Simulation summary

When the etch step (*N)2(*NH)Si(CF3) + H2O(g) → (*N)2Si(CF3)(OH) + *NH2 (H2O breaking the Si-N back bond (to *NH)) on β-Si₃N₄(0001) with a NH₂ coverage of 6.0 nm⁻² and a NH coverage of 6.0 nm⁻² (simulation cell with a 1.50 nm² cross-section parallel to the surface) is calculated with ωB97M-V//r2SCAN+rVV10 (remark: not checked against measurements), the adsorption energy of the reactant in the initial state, negative when bound is -0.45 eV and the reaction energy relative to the separated reactants is 1.85 eV.